Within r2SCAN ΔSCF on r2SCAN+rVV10 geometries, a C atom (bonded to 2 H, C and Al; C-C 1.54 Å, C-Al 2.01 Å) of intact adsorbed AlEt3 on hydroxylated (-111) face of monoclinic-phase HfO2 bearing 2.3 terminal and 2.3 bridging OH groups per square nanometer (θ = 0.76 nm⁻²) (remark: not checked against measurements; a bond of the surface opens) is found to have a core-level shift (CLS) of C 1s relative to carbon bonded to 2 H, one C and one Al in the free AlEt3 molecule of -1.23 eV, an initial-state part of the C 1s shift (relative to C bonded to 2 H, C and Al in gaseous AlEt3) of 0.09 eV and a final-state (screening) part of the C 1s shift (relative to C bonded to 2 H, C and Al in gaseous AlEt3) of -1.32 eV.

the dissociation of adsorbed SiH4 into adsorbed SiH3 and H on Cl-precovered Rh(111) (7.0 Cl atoms per nm²) (1.01 nm² of surface per periodic cell) was studied in r2SCAN+rVV10//rev-vdW-DF2 (remark: the same calculation in rev-vdW-DF2 missed its lab check on clean surfaces' barriers; the slab's lower magnetic state isn't used), where its transition-state level on the energy profile, with the gas-phase reactant as zero equals -1.32 eV.

Re at the Mo position in rhombohedral moly disulfide was studied in HSE06, where its max. stable charge state q equals 1 e and its lowest value of q among the stable charge states equals 0.00 e.

One Ar atom in amorphous SiO2 with one OH group to six Si (modelled as Si36O75H6) (at one cell's bottleneck, in a ring of 12 Si and 12 O atoms, centred 2.28 Å from the nearest atom of the undisturbed glass, closest contact Ar to O 2.77 Å) was studied in r2SCAN+rVV10 (remark: not checked against measurements; the glass is a bond-switching model), where its permeation activation energy E_P (maximum along the most favorable pathway through the glass, measured from the free gas) equals 0.39 eV, its overall diffusion barrier along the optimal minimum-energy path (MEP) through the glass, referenced to the lowest-energy site equals 0.69 eV and its change in the permeation barrier due to zero-point motion equals 0.02 eV.

3-hexyne adsorbed on Si(100)-(2×1), with one OH and one H on each dimer, and every OH on the same side of the row (molecular adsorption, coverage 0.85 nm⁻²) was studied in rev-vdW-DF2//r2SCAN+rVV10 (remark: not checked against measurements; at best metastable, as a reacted form is lower in r2SCAN+rVV10), where its adsorption energy, defined as E(adsorbate/surface) − E(surface) − E(free adsorbate) equals -0.60 eV.

The reaction benzaldehyde → C7H6O* (in which the surface's Si-N bond parts) on amorphous Si3N4 surface with 4.3 NH2 nm⁻² and 4.3 NH nm⁻² (1.16 nm² surface unit cell, gas-phase pressure of 10 Pa) was studied in transition-state theory on HSE06-D3(BJ)//r2SCAN+rVV10 (remark: r2SCAN+rVV10 missed its lab check on sticking probabilities; its edge-sharing tetrahedra may be unusually reactive; one patch of a glass that a learned potential made; the slab has a lower form), where its Arrhenius activation energy E_a with the adsorbed state as initial state, T = 250 °C equals 1.21 eV, its log10 of the first-order rate constant for reaction of the adsorbed species, in s⁻¹, at 250 °C equals -0.6, its decadic logarithm of the reverse reaction rate constant, k in s⁻¹, at 250 °C equals -3.4 and its log10 of forward reaction events per site per second at 250 °C, disregarding the reverse reaction equals -6.0.

Within CCSD(T)//ωB97X-D3(BJ), the gas-phase ion-pair formation e⁻ + Se(vinyl)2 → Se(vinyl)⁻ + C2H3⁺ + e⁻ (remark: not checked against measurements) is found to have a thermodynamic threshold energy at 0 K of 9.57 eV.

F⁻-induced Si-O bond rupture with NH4⁺ present in the Si(OSiH3)2F-OSiH3 cluster model of SiO2 in aqueous media (reactants plus 3 explicit H2O, preformed etchant complex conc. 1 M, associative mechanism) was studied in ωB97M-V/SMD//B3LYP-D4 (remark: this method missed its lab check), where its Gibbs free energy of the third intermediate (adduct) relative to the separated reactants at 25 °C equals 50.1 kJ mol⁻¹, its ΔG for forming the fourth intermediate, an adduct, from the isolated reactants at 25 °C equals 48.3 kJ mol⁻¹, its ΔG(TS4) vs. separated reactants (Si–O cleavage, 25 °C) equals 55.6 kJ mol⁻¹ and its Gibbs free energy of the product complex relative to the separated reactants at 25 °C equals 15.1 kJ mol⁻¹.

Within LAK ΔSCF on r2SCAN geometries, an O atom (of a hydroxyl; neighbours Zn at 1.98 Å (which has 4 O), In at 2.20 Å (6 O), In at 2.46 Å (6 O); H at 0.980 Å; 0.98 Å from the defect) at interstitial H (charge +1; as a hydroxyl; nearest metals Zn at 2.4 Å, In at 2.7 Å, In at 2.9 Å, Zn at 2.9 Å and In at 2.9 Å) in amorphous form of InGaZnO4 (remark: a learned potential made the glass; includes a lasting rearrangement of the glass; without the cell's charged background, about 0.2 eV higher per unit of positive charge) is found to have an O 1s core-level shift (CLS) from the mean O binding energy in the pristine film of 1.59 eV.

A free-standing 4.04 nm thick (100) film of Ir (Fm-3m) (21 atomic layers) was studied in PBEsol on rescaled r2SCAN geometries (remark: this method missed its lab check on elements' work functions), where its Φ equals 5.68 eV.

Within r2SCAN+rVV10, B and Lu co-doped wurtzite AlN (4.17% and 4.17% of cation sites, respectively) (zero stress, one Al44B2Lu2N48 special quasirandom structure (SQS)) (remark: not checked against measurements) is found to have a lattice parameter a of 3.107 Å and a unit-cell dimension along the c axis of 4.968 Å.

*CH3O → *HCHO + *H on C54-TiSi2(111) (Si-terminated) was studied in r2SCAN+rVV10//rev-vdW-DF2 (remark: the same calculation in rev-vdW-DF2 missed its lab check), where its reaction barrier measured from the adsorbed reactant equals 1.42 eV.